DFT results

amorphous In-Ga-Zn oxide (In:Ga:Zn = 1:1:2), O atom (neighbours Zn at 1.97 Å (which has 4 O), Zn at 2.01 Å (3 O), Zn at 2.03 Å (4 O), In at 2.17 Å (6 O); 3.1 Å from the defect) at an O vacancy (charge 0; the missing O was bonded to 1 Ga and 2 Zn; nearest metals Ga at 1.5 Å, Zn at 1.6 Å, Zn at 2.0 Å, Zn at 3.5 Å and Zn at 3.6 Å) / HSE06 ΔSCF on r2SCAN geometries (remark: not checked against measurements; a learned potential made the glass) / ΔBE(O 1s) relative to the O mean in the defect-free film: -0.22 eV
model 2 of the SiO2/Si(001) interface, O atom (bonded to 2 Si at 1.66 to 1.69 Å with an angle of 137°; 1.7 Å from the defect's centre; 1.3 Å into the Si from the interface) at a Si dangling bond (backed by two O and one Si) (charge +1; at the interface) in a stack / HSE06 ΔSCF (remark: atoms' shifts narrowly missed their lab check; one small model of the interface; the defect has rebonded away from its first site) / defect-induced shift in the O 1s binding energy of the same atom: 0.65 eV
HfZrO4 [Pc], Al on Zr's site next to C on O's site, polar orthorhombic phase, Hf and Zr in alternate (001) planes, charge +3, on the O site with 2 Zr at 2.04 to 2.16 Å and 1 Hf at 2.13 Å, atom: O with 1 C at 1.29 Å, 1 Zr at 2.17 Å and 1 Hf at 2.46 Å, 1.3 Å from the defect / PBEsol ΔSCF on r2SCAN geometries (remark: such values missed their lab check) / ΔEB(O 1s) relative to the same site in the perfect lattice: 3.09 eV / O 1s core-level binding energy shift relative to the average over O sites in the perfect crystal: 2.87 eV
hydroxylated wurtzite ZnO(0001), with 5.6 bridging OH per nm², O atom (in C2H5O3Zn; bonded to O and Zn) of the adsorbed product of the step O-ZnEt* + O3 → O-Zn(OOOEt)* (earlier: ZnEt2 binds at O-H and loses Et as C2H6), coverage 0.92 per nm² / PBEsol ΔSCF on r2SCAN+rVV10 geometries (remark: not checked against measurements; the slab has an unscreened polarization field; the product may have lower forms) / O 1s binding energy shift relative to O bonded to O in gas-phase O3: -6.60 eV
rutile SnO2, pair made of a substitutional Ta impurity at the Sn site and a substitutional Ga impurity at the Sn site, charge 0, atom: O with 1 Ta at 1.93 Å, 1 Sn at 2.08 Å and 1 Ga at 2.16 Å, 1.9 Å from the defect / HSE06 ΔSCF on r2SCAN geometries (remark: such values missed their lab check) / O 1s binding energy shift with respect to the pristine bulk: -0.02 eV
amorphous In-Ga-Zn-O (In:Ga:Zn = 3:2:1), O atom (of a hydroxyl; neighbours Ga at 1.88 Å (which has 5 O), In at 2.42 Å (5 O); H at 0.972 Å; 0.97 Å from the defect) at interstitial H (charge -1; as a hydroxyl; nearest metals Ga at 2.4 Å, In at 2.8 Å, In at 2.9 Å, In at 3.1 Å and Ga at 3.1 Å) / HSE06 ΔSCF on r2SCAN geometries (remark: a learned potential made the glass; metals trap two of the electrons, and in HSE06 such forms are almost never as stable as charge +1; includes a lasting rearrangement of the glass; without the cell's charged background, about 0.2 eV higher per unit of positive charge) / ΔBE(O 1s) relative to the O mean in the defect-free film: 0.98 eV
hydroxyl-covered (0001) face of alpha-Al2O3 bearing 15.3 bridged OH groups per square nanometre, O atom (bonded to C and Hf) of intact adsorbed Hf(OMe)4, coverage 0.73 per nm² / PBEsol ΔSCF on r2SCAN+rVV10 geometries (remark: not checked against measurements) / O 1s core-electron binding energy shift (ΔCEBE) relative to O bonded to both C and Hf in gas-phase tetramethoxyhafnium: -2.32 eV
NiAl(110) (clean surface), O atom (bonded to C and Si, and to Al of the surface) of intact adsorbed SiMe3(OMe), coverage 1.08 per nm² / r2SCAN ΔSCF on r2SCAN+rVV10 geometries (remark: not checked against measurements; the hole is probably overscreened in this small cell) / core-level O 1s binding-energy shift (relative to O bonded to C and Si in gaseous SiMe3(OMe), after adding the adsorbate-free surface's work function): 0.38 eV / final-state (screening) part of the O 1s shift (relative to O bonded to C and Si in gaseous SiMe3(OMe), after adding the adsorbate-free surface's work function): -2.35 eV
amorphous indium zinc oxide with an atomic In:Zn ratio of 1:1, O atom (of a hydroxyl; neighbours Zn at 2.17 Å (which has 5 O), In at 2.28 Å (6 O), In at 2.30 Å (6 O); H at 0.972 Å; 0.97 Å from the defect) at interstitial H (charge -1; as a hydroxyl; nearest metals In at 2.3 Å, In at 2.7 Å, Zn at 2.8 Å, In at 2.8 Å and Zn at 3.0 Å) / HSE06 ΔSCF on r2SCAN geometries (remark: a learned potential made the glass; it may ionize in a larger cell; metals trap two of the electrons, and in HSE06 such forms are almost never as stable as charge +1; includes a lasting rearrangement of the glass; without the cell's charged background, about 0.2 eV higher per unit of positive charge) / ΔBE(O 1s) relative to the O mean in the defect-free film: 1.26 eV
amorphous Al2O3 on (-201) β-Ga2O3, O atom (bonded to 3 Al at 1.80 to 1.82 Å; 5.7 Å into the amorphous Al2O3 from the interface) in a stack / HSE06 ΔSCF (remark: atoms' shifts narrowly missed their lab check; one small model of the interface; the glass has partly ordered; includes this model's interface dipole) / O 1s XPS chemical shift from the mean line in the interior of the β-Ga2O3 layer: 0.65 eV
amorphous Al2O3/monolayer MoS2 stack, O atom (bonded to 4 Al at 1.83 to 2.14 Å; 4.3 Å into the amorphous Al2O3 from the interface) in a stack / PBEsol ΔSCF on HSE06+D3(BJ) geometries (remark: atoms' shifts narrowly missed their lab check; one small model of the interface) / O 1s BE shift (reference: mean peak position inside the amorphous Al2O3 film): 0.08 eV / initial-state shift ΔEB of the O 1s level relative to its mean in the interior of the amorphous Al2O3: 0.19 eV / O 1s binding-energy shift due to final-state effects (reference: average line inside the amorphous Al2O3 film): -0.11 eV
amorphous-phase InGaZnO4, O atom (neighbours Zn at 1.95 Å (which has 4 O), In at 2.07 Å (5 O), In at 2.12 Å (6 O); 2.51 Å from the defect) at interstitial H (charge -1; as H on metal; nearest metals Zn at 1.7 Å, Zn at 1.8 Å, In at 2.2 Å, Zn at 2.5 Å and In at 3.2 Å) / HSE06 ΔSCF on r2SCAN geometries (remark: not checked against measurements; a learned potential made the glass; usually not the lowest form at this charge; without the cell's charged background, about 0.2 eV higher per unit of positive charge) / ΔBE(O 1s) relative to the O mean in the defect-free film: -0.99 eV
HfO2/nitrided SiO2 bilayer on a (001)-oriented silicon substrate, O atom (bonded to 2 Si at 1.63 to 1.64 Å with an angle of 134°; 2.7 Å into the amorphous SiO2 from the SiO2/HfO2 interface nearest the channel's upper face) in a stack / HSE06 ΔSCF (remark: atoms' shifts narrowly missed their lab check; one small model of the interface) / shift in oxygen 1s binding energy from the average for atoms inside the amorphous SiO2 layer atop the channel: 0.28 eV
interface model of monoclinic ZrO2(001) on a-SiO2, O atom (bonded to 2 Si at 1.69 Å and 1 Zr at 2.37 Å; 0.5 Å into the amorphous SiO2 from the interface) in a stack / PBEsol ΔSCF on HSE06 geometries (remark: atoms' shifts narrowly missed their lab check; one small model of the interface; includes this model's interface dipole) / O 1s core-level shift (CLS) referenced to the mean binding energy within the m-ZrO2 layer: 2.08 eV / initial-state part of the O 1s shift (relative to the mean line inside the monoclinic ZrO2): 0.97 eV / final-state (screening) part of the O 1s shift (relative to the mean line inside the monoclinic ZrO2): 1.11 eV
bixbyite In2O3 [Ia-3], W on In's site next to interstitial O, charge +1, on the In site with 6 O at 2.13 to 2.23 Å, atom: O with 1 W at 1.84 Å, 2 In at 2.20 to 2.32 Å and 2 O at 2.32 to 2.39 Å, part of the defect / HSE06 ΔSCF on r2SCAN geometries (remark: such values missed their lab check) / O 1s binding energy shift with respect to the pristine bulk: 0.36 eV
(0001) GaN capped with Al2O3, O atom (bonded to 2 Al at 1.69 to 1.71 Å with an angle of 98°; 2.9 Å from the defect's centre; 5.1 Å into the amorphous Al2O3 from the interface at the Ga face (0001) of GaN) at an O vacancy (charge +2; 4.8 Å into the amorphous Al2O3 from the interface at the Ga face (0001) of GaN) in a stack / PBEsol ΔSCF on HSE06 geometries (remark: atoms' shifts narrowly missed their lab check; one small model of the interface; the glass has partly ordered; includes a wider rearrangement of the stack) / ΔBE(O 1s) vs. the interior mean of defect-free amorphous Al2O3: -1.29 eV / ΔE_init(O 1s) relative to the mean binding energy inside defect-free a-Al2O3: -1.14 eV / final-state shift ΔEFS(O 1s) vs. the mean line inside a-Al2O3 without the defect: -0.15 eV